First-principles data

With DFT (r2SCAN), we obtain for the (001) orthorhombic Pt3La3P2 surface [Cmcm] (t_film = 7.7 Å) a γ_surf of 1.18 J/m^2.
Calculations on the (001) alpha-iron disilicide surface (t_film = 20.4 Å) with optB88-vdW (remark: doubtful: it includes the strain energy of another functional's geometry) yield a γ_surf of 2.09 J/m^2.
Calculations on the (10-10) trigonal GaInPt4Y2 surface [P-3m1] (t_film = 3.8 Å) with HISS+SOC (remark: doubtful: it includes the strain energy of another functional's geometry) yield a γ_surf of 1.93 J/m^2.
Calculations on the (001) orthorhombic Rh2B surface [Pnnm] (t_film = 6.3 Å) with hybrid DFT (HSE06) (remark: doubtful: it includes the strain energy of another functional's geometry) yield a γ_surf of 2.67 J/m^2.
With r2SCAN+rVV10, we obtain for the (11-20) rhombohedral Cu2AgNi surface [R3m] (t_film = 7.9 Å) (remark: doubtful: it includes the strain energy of another functional's geometry) a γ_surf of 1.73 J/m^2.
With DFT-PBEsol, we obtain for the (100) tetragonal NiIr3 surface [I4/mmm] (t_film = 7.5 Å) a γ_surf of 3.17 J/m^2.
Calculations on the (10-10) surface of MoCo5 [P-62m] (11.3 Å film) with hybrid DFT (HSE06) (remark: doubtful: it includes the strain energy of another functional's geometry) yield a γ_surf of 1.50 J/m^2.
Calculations on the (11-20) surface of Ba2Pt6GaAs [R-3m] (10.0 Å film) with r2SCAN+SOC (remark: doubtful: it includes the strain energy of another functional's geometry) yield a γ_surf of 0.96 J/m^2.
Calculations on the (100) tetragonal GaIr2LaGe surface [P4/nmm] (t_film = 10.5 Å) with DFT (r2SCAN) yield a γ_surf of 1.42 J/m^2.
Calculations on the (100) tetragonal SnHfSc surface [P4/nmm] (t_film = 6.3 Å) with r2SCAN+SOC (remark: doubtful: it includes the strain energy of another functional's geometry) yield a γ_surf of 1.67 J/m^2.
With MACE-MPA-0+D3(BJ) (machine-learned potential), we obtain for the (110) tetragonal Ga2GeS surface [I-42d] (t_film = 7.9 Å) a γ_surf of 0.70 J/m^2.
With DFT-PBEsol, we obtain for the (110) tetragonal V2Ti surface [I4/mmm] (t_film = 6.4 Å) a γ_surf of 2.40 J/m^2.